First-principles data

| compound | case | method | remark | result |
|---|---|---|---|---|
| Hf₂Si₂O₅N₂ (amorphous) | reaction Hf-N + H2 → Hf-H + H-N of one molecule with one Hf-N bond, initial state with the molecule beside one typical 2.41 Å bond, which joins the target Hf (neighbors: 5 O, 3 N) to the leaving N (neighbors: 2 Si, 2 Hf, angles to this bond 90°, 97° and 129°) | r2SCAN+rVV10 | a learned potential made the glass | q_Bader(attacked Hf) 2.56 e; leaving N Bader charge -2.15 e; Bader charge q of the attacking H from the incoming molecule -0.05 e; atoms-in-molecules (AIM) net charge of the transferred hydrogen 0.03 e |
| HfSiO₄ (amorphous) | reaction Hf-O + H2S → Hf-SH + H-O of one molecule with one Hf-O bond, product of attack at the Hf of one HfO6 unit, on a typical 2.02 Å bond whose leaving O was shared by 3 Hf at 113° and 147° to it | r2SCAN+rVV10 | a learned potential made the glass; other bonds change too; the attacked bond doesn't fully break | q_Bader(attacked Hf) 2.61 e; leaving O Bader charge -1.31 e; Bader charge of the molecule-derived S -0.55 e; atoms-in-molecules (AIM) net charge of the transferred hydrogen 0.63 e |